First-principles data

Sc5Ge3 (P63/mcm), +0.8% uniaxial strain along [1-100] by r2SCAN+rVV10 => D(E) averaged from about 0.4 eV below to about 0.4 eV above EF 0.576 states/eV per atom, elastic strain energy 0.764 meV atom⁻¹, σ_uniaxial (tensile > 0) 1.550 GPa
In₂La₂SeS₅ (Cm, no. 8) by r2SCAN+D3(BJ) => atomic volume 27.6 A^3/atom